r²SCAN-D4/SMD//B3LYP-D4 predicts that the aqueous oxidation of the Si-Sb bond of SiH2(OH)-SbH2 (a cluster model of antimony-doped silicon) by ClO⁻ (oxidation in a single elementary step, 1 molar etchant, 3 more waters included explicitly) (remark: this method missed its lab check) has a Gibbs energy change ΔG for forming the prereaction complex from the separated reactants at 25 °C of 15.1 kJ/mol, a Gibbs energy of the transition state relative to the separated reactants (Si-O forms, Sb-O forms, Si-Sb breaks and O-Cl breaks, 25 °C) of 32.0 kJ/mol and a Gibbs energy ΔG of the post-reactive complex relative to the reactants at infinite separation (25 °C) of -383.3 kJ/mol.
r²SCAN+rVV10 gives a surface Al atom (bonded to 9 Al, and to I of the adsorbate; 0.2 Å above the adsorbate-free surface's top heavy atom; one of 2 alike) beside intact adsorbed SiH2I2 on bare Al(111) (coverage 0.91 per nm²) a shortest Al–Al bond of 2.80 Å, a largest bond length d(Al–Al) of 2.96 Å and an Al–I bond length to the adsorbate of 2.75 Å.